DFT results

Compound & Space group & System & Method & Remark & Result \\
\hline
WGeSi (010) & Cmcm, orthorhombic & 4.0 Å thick film & GGA-PBE & doubtful & density of states within about 0.2 eV of the Fermi energy 0.411 states/eV per atom \\
Zr$_{3}$CN$_{2}$ (10$\bar{1}$0) & P$\bar{3}$m1, trigonal & 5.6 Å thick film & DFT-LDA & - & density of states within about 0.2 eV of the Fermi energy 0.510 states/eV per atom \\
TiZrCN (110) & P4/mmm, tetragonal & 9.0 Å thick film & r²SCAN & - & density of states within about 0.2 eV of the Fermi energy 0.260 states/eV per atom \\
Pd$_{4}$Ni$_{2}$Si$_{3}$ (010) & Amm2, orthorhombic & 10.6 Å thick film & GGA-PBEsol & - & density of states within about 0.2 eV of the Fermi energy 0.305 states/eV per atom \\
IrAsI & P3m1, trigonal & - & PBE+D3(BJ) & - & density of states within about 0.2 eV of the Fermi energy 0.452 states/eV per atom; average Fermi velocity 5.602 10⁵ m/s; modulus of rigidity (Hill average) 28.88 GPa; Young's modulus (Voigt–Reuss–Hill average) 75.37 GPa; single-crystal elastic constant C11 142.9 GPa; single-crystal elastic constant C12 56.13 GPa \\
ScVMnCo & P4mm & - & GGA-PBE & doubtful & density of states within about 0.2 eV of the Fermi energy 0.437 states/eV per atom; average Fermi velocity 2.361 10⁵ m/s \\
HfZr & P-6m2 & (11-20) surface, 6.3 Å film & GGA-PBEsol & doubtful & density of states within about 0.2 eV of the Fermi energy 1.107 states/eV per atom \\
Si$_{3}$C & R3m, rhombohedral & - & r²SCAN & - & density of states within about 0.2 eV of the Fermi energy 0.156 states/eV per atom; average Fermi velocity 6.329 10⁵ m/s \\
Ti2AlN & P63/mmc & - & GGA-PBE & - & density of states within about 0.2 eV of the Fermi energy 0.460 states/eV per atom \\
Nb2CTe & Imm2 & (100) surface, 4.8 Å film & GGA-PBE & - & density of states within about 0.2 eV of the Fermi energy 0.646 states/eV per atom \\
VMn & Pm-3m & (110) surface, 11.9 Å film & DFT-LDA & doubtful & density of states within about 0.2 eV of the Fermi energy 0.803 states/eV per atom \\
TaNbW$_{2}$O$_{8}$ (010) & Cmm2, orthorhombic & 10.5 Å thick film & r²SCAN & - & density of states within about 0.2 eV of the Fermi energy 0.389 states/eV per atom \\
LaCu2Si2 & I4/mmm & (100) surface, 6.2 Å film & GGA-PBEsol & - & density of states within about 0.2 eV of the Fermi energy 0.610 states/eV per atom \\
ordered Hf$_{0.25}$Zr$_{0.75}$N (100) & Imm2, orthorhombic & 7.9 Å thick film & r²SCAN & - & density of states within about 0.2 eV of the Fermi energy 0.504 states/eV per atom \\
C54 TiSi2 & Fddd & (001) surface, 4.3 Å film & GGA-PBE & - & density of states within about 0.2 eV of the Fermi energy 0.753 states/eV per atom \\
PbSiGe$_{2}$ & R3m, rhombohedral & - & PBEsol+D3(BJ) & - & density of states within about 0.2 eV of the Fermi energy 0.140 states/eV per atom \\
ordered Hf$_{0.5}$Ti$_{0.5}$Se$_{2}$ & C2/m, monoclinic & 2D form, 2-layer-thick film & DFT-LDA & - & density of states within about 0.2 eV of the Fermi energy 0.190 states/eV per atom \\
AlIn$_{3}$Sb$_{2}$Bi$_{2}$ & Fmm2, orthorhombic & 2D form, 2-layer-thick film & vdW-DF2 & doubtful & density of states within about 0.2 eV of the Fermi energy 0.181 states/eV per atom \\
CeSn$_{3}$ & - & (111)-cut slab, thickness ~8 Å, Y replacing the outermost Ce atoms & DFT-LDA & - & density of states within about 0.2 eV of the Fermi energy 0.914 states/eV per atom; DOS spin polarization near E$_{F}$ 50.74 %; maximum site-projected spin moment 0.805 μB \\
NiAs$_{2}$ & Fm$\bar{3}$m, cubic & - & DFT-LDA & - & density of states within about 0.2 eV of the Fermi energy 0.290 states/eV per atom \\
A7 Sb (0001) & - & 11.0 Å thick film & GGA-PBEsol & - & density of states within about 0.2 eV of the Fermi energy 0.077 states/eV per atom \\
Ir$_{4}$Pd (100) & C2/m, monoclinic & 4.0 Å thick film & DFT-LDA & - & density of states within about 0.2 eV of the Fermi energy 1.853 states/eV per atom \\
rutile VO2 & P42/mnm & (100) surface, 6.8 Å film & GGA-PBEsol & - & density of states within about 0.2 eV of the Fermi energy 0.428 states/eV per atom; DOS spin polarization near E$_{F}$ 74.59 %; maximum site-projected spin moment 1.126 μB \\
TiNiGe2 & Pmn21 & (100) surface, 7.8 Å film & GGA-PBEsol & - & density of states within about 0.2 eV of the Fermi energy 0.596 states/eV per atom \\
MoTiC$_{2}$ & P$\bar{6}$m2, hexagonal & - & RPBE & - & density of states within about 0.2 eV of the Fermi energy 0.399 states/eV per atom; average Fermi velocity 5.730 10⁵ m/s \\
ordered Zr$_{0.5}$Ti$_{0.5}$N (11$\bar{2}$0) & P$\bar{6}$m2, hexagonal & 4.6 Å thick film & GGA-PBE & - & density of states within about 0.2 eV of the Fermi energy 0.688 states/eV per atom \\
NiAl$_{3}$ & R$\bar{3}$m, rhombohedral & - & GGA-PBE & - & density of states within about 0.2 eV of the Fermi energy 0.345 states/eV per atom \\
HfGa (11$\bar{2}$0) & P$\bar{6}$m2, hexagonal & 10.9 Å thick film & GGA-PBE & - & density of states within about 0.2 eV of the Fermi energy 0.822 states/eV per atom \\
tetragonal LaC2 & I4/mmm & (110) surface, 5.6 Å film & GGA-PBE & - & density of states within about 0.2 eV of the Fermi energy 0.344 states/eV per atom \\
MgCuSn (110) & F$\bar{4}$3m, cubic & 4.4 Å thick film & DFT-LDA & doubtful & density of states within about 0.2 eV of the Fermi energy 0.525 states/eV per atom \\
Au & - & (111) film, about 12 Å thick, with Fe for the outermost Au & GGA-PBEsol & - & density of states within about 0.2 eV of the Fermi energy 1.076 states/eV per atom; DOS spin polarization near E$_{F}$ -70.00 %; maximum site-projected spin moment 2.969 μB \\
Mg & R$\bar{3}$m, rhombohedral & - & GGA-PBEsol & - & density of states within about 0.2 eV of the Fermi energy 0.394 states/eV per atom \\